Calculated properties

At the PBEsol+DMFT level, orthorhombic CaNi2P4 (space group Fddd) shows a calculated band gap of 0.00 eV.

According to GGA-PBEsol, B substituting for C in a sheet of Sc4C2F3 (1 in 8) has a work function of 3.87 eV.

At the GGA-PBEsol level, the (100) tetragonal MgAg2SiS4 surface (space group I-42m) (11.0 Å thick film) shows a surface energy of 0.71 J/m².

According to vdW-DF2, tetragonal HfPd9Sn2 (space group P4/mmm) has a density of states within about 0.4 eV of the Fermi level of 0.235 states/eV per atom.